Within PET-OMAD-S (machine-learned potential), an In(Ag) (q = 0) center in CuAl2-type AgIn2 (24-atom host supercell, Ag-rich regime) is found to have an E_f of 0.52 eV.
Within GGA-PBEsol, a Te(Cr) (q = 0) center in a sheet of GeCrTe3 (30-atom supercell, referenced to the pure elements) is found to have an E_f of 1.11 eV.
A V(N) (q = 0) center (site 6 of 8) in Ge3Si3N8 [Pm] (28-atom supercell, referenced to the pure elements) was studied in SevenNet-0+D3(BJ) (machine-learned potential), where its E_f equals 3.19 eV.
A neutral In-on-As antisite (next to 1 Al and 3 In) in InGaAlAs3 [P3m1] (24-atom cell, from the pure elements) was studied in GGA-PBE (remark: doubtful), where its E_f equals 2.05 eV.